Computed values

amorphous InGaZnO4, Ga atom (bonded to 4 O; 3.44 Å from the defect) at interstitial H (charge -1; as a hydroxyl; nearest metals Zn at 2.5 Å, Zn at 2.6 Å, In at 2.6 Å, In at 2.8 Å and Ga at 2.9 Å) by DFT-r2SCAN (remark: such values missed their lab check; a learned potential made the glass; metals trap two of the electrons, and in HSE06 such forms are almost never as stable as charge +1; includes a lasting rearrangement of the glass) => ⁷¹Ga quadrupolar coupling constant C_Q -13.8 MHz, asymmetry parameter of the nuclear quadrupole interaction 0.52
hexagonal ruthenium (Ru) (P63/mmc, #194), V_Ru at the peak of the γ-line for 1/3[1-100] shear on the (0001) plane by DFT-r2SCAN (remark: not checked against measurements; the reference site may not be converged) => segregation energy at the site closest to the fault plane (negative = bound) -0.605 eV
monoclinic hafnium oxide, interstitial Mo atom (Mo_{i}), total spin moment of 1 μB in the +1 charge state and 0 μB in the 0 charge state by DFT-r2SCAN (remark: the spin is unsure) => generalized coordinate change ΔQ, charge states +1/0 2.53 amu^½ Å, maximum atomic displacement between charge states +1 and 0 0.14 Å
silicon (Si) (Fd-3m, #227), ordered alloy with Sn substituting for 1 of 16 Si atoms, cell formula Si15Sn, SG F-43m, charge 0, tensile axis [111], other σij = 0 by DFT-r2SCAN => true tensile stress at 1% strain 1.78 GPa, true tensile stress at 2.5% strain 4.37 GPa, true tensile stress at 5% strain 8.41 GPa, true tensile stress at 7.5% strain 12.0 GPa, true tensile stress at 10% strain 15.0 GPa, true tensile stress at 12.5% strain 17.4 GPa
amorphous SiO2 with 4.1 OH per nm², reaction O-H* + AsH3 → O-AsH2* + H2, 1.45 nm² cell, gas at 10 Pa by transition-state theory on ωB97M-V//r2SCAN+rVV10 (remark: r2SCAN+rVV10 missed its lab check on sticking probabilities; one patch of a glass that a learned potential made; the slab has a lower form; with estimated vibrations) => activation energy of the reaction from the adsorbed state, from the local Arrhenius slope at 250 °C 2.77 eV, log10 k_fwd (k_fwd in s⁻¹, adsorbed reactant) at 250 °C -14.7, log10 of the back-reaction rate constant in s⁻¹ at 250 °C -7.0, log10 of the reaction probability at 250 °C -26.4
MoOI2(ads) → MoOI(ads) + I(ads) on Mo(110) at an O precoverage of 10.7 nm⁻², simulation cell of 1.12 nm² in the surface plane by r2SCAN+rVV10//rev-vdW-DF2 (remark: the same calculation in rev-vdW-DF2 missed its lab check on clean surfaces' barriers; the layer rearranges into a higher form than its reference, and a lower one may exist; an adsorbed state may be short-lived; the layer has a lower arrangement that the search missed; the barrier may be too high, as the path starts above the reactants' lowest state; no saddle, and the path may rise further) => barrier along the proposed path, relative to the adsorbed reactant 2.01 eV
gaseous CoMe2, name: dimethylcobalt by ωB97M-V//ωB97X-D3(BJ) (remark: not checked against measurements) => adiabatic ionization energy 7.77 eV, vertical electron affinity 1.01 eV, electron affinity (adiabatic) 1.40 eV, anion VDE 1.32 eV